First-principles data

Within r2SCAN+SOC, Hf incorporated on the Ti sublattice in Nb2Ti (space group I4/mmm, tetragonal) (substitution level 1/9) (remark: doubtful: it includes the strain energy of another functional's geometry) is found to have a ΔE_sub of 0.07 eV.
Pb substituting for In (site 2 of 5) in In5AlAs4Sb2 (space group P3m1) (1 in 15) was studied in r2SCAN (remark: doubtful), where its ΔE_sub equals 1.22 eV.